r2SCAN gives chalcopyrite-type CuPN₂ (remark: without LO-TO splitting) a highest Γ-point phonon frequency of 1027 1/cm.

rVV10 predicts that PbP₂Te₄ [R-3m, no. 166] (remark: without LO-TO splitting) has a highest Γ-point phonon frequency of 242 1/cm.

CHGNet 0.3.0+D3(BJ) (machine-learned potential) gives Cs2SeI4 [I4/mmm] (+2.4% biaxial strain in the (001) plane, other dimensions held) (remark: without LO-TO splitting) a highest Γ-point phonon frequency of 136 1/cm.

PBEsol gives RuGa₂ [Fddd, no. 70] (at 4.5 GPa) (remark: without LO-TO splitting) a highest Γ-point phonon frequency of 310 1/cm.

rVV10 gives boron bromide [P6₃/m, no. 176] (at 2 GPa) (remark: without LO-TO splitting) a highest Γ-point phonon frequency of 757 1/cm.

MACE-MPA-0 (machine-learned potential) predicts that SbGaO₂S [P4mm, no. 99] (remark: without LO-TO splitting) has a highest Γ-point phonon frequency of 466 1/cm.

PBEsol predicts that Ta₂Pt₂In [I4/mmm, no. 139] (remark: without LO-TO splitting) has a highest Γ-point phonon frequency of 179 1/cm.

HSE06 gives breithauptite (nickel monoantimonide) (remark: without LO-TO splitting) a highest Γ-point phonon frequency of 265 1/cm.

PBEsol predicts that TaWRu₃ [Cmcm, no. 63] (remark: without LO-TO splitting) has a highest Γ-point phonon frequency of 249 1/cm.

r2SCAN predicts that MgCdSn2As4 [I-4] (remark: without LO-TO splitting) has a highest Γ-point phonon frequency of 287 1/cm.

PBEsol predicts that RuCo₂Ni₂ [R-3m, no. 166] (-0.8% biaxial strain in the (0001) plane) (remark: without LO-TO splitting) has a highest Γ-point phonon frequency of 294 1/cm.

PBEsol gives MgB₂GeO₆ [R-3, no. 148] (+4.5% biaxial strain in the (11-20) plane) (remark: without LO-TO splitting) a highest Γ-point phonon frequency of 1219 1/cm.

PET-OMAD-S (machine-learned potential) predicts that In5N2PAs2 [R3m] (+0.8% biaxial strain in the (0001) plane) (remark: without LO-TO splitting) has a highest Γ-point phonon frequency of 514 1/cm.

PBEsol predicts that MgSc₂HfO₆ [R3, no. 146] (remark: without LO-TO splitting) has a highest Γ-point phonon frequency of 663 1/cm.

r2SCAN predicts that NaLi₂BrI₂ [I4/mmm, no. 139] (at 2 GPa) (remark: without LO-TO splitting) has a highest Γ-point phonon frequency of 203 1/cm.

PBEsol gives Ca₂SnTe₃ [P-3m1, no. 164] (remark: without LO-TO splitting) a highest Γ-point phonon frequency of 214 1/cm.